First-principles data

crystal, system, theory, remark, result
clean Cu(100), "band of the antisymmetric C-H stretch of CH3 bonded to Si (6 modes per cell) at the reacting site after the step SiMe3(NMe2) → SiMe3* + NMe2*, simulation cell of 1.0 nm²", rev-vdW-DF2, the product may have lower forms, mean internuclear distance r of the bonds taking part in the stretch 1.104 Å
4H-SiC/SiO2 heterostructure formed on the polar faces (model no. 4), C atom (bonded to 1 H at 1.07 Å and 3 Si at 1.82 to 1.85 Å; bonded to the added H; 1.5 Å into the 4H-SiC from the interface at the Si face (0001) of 4H-SiC) at a regular C-C bond with added 2 H (charge 0; 0.6 Å into the 4H-SiC from the interface at the Si face (0001) of 4H-SiC) in a stack, r2SCAN ΔSCF on HSE06 geometries, "atoms' shifts narrowly missed their lab check; one small model of the interface; the named bond stays whole, and another breaks", "ΔBE (C 1s, same atom, with defect minus without) -0.95 eV"